triclinic ordered VBr₂.₅Cl₀.₅ in P1
functional: r²SCAN+U+rVV10
average Bader charge of V: 1.64 e
average Bader charge of Br: -0.53 e
average Bader charge of Cl: -0.62 e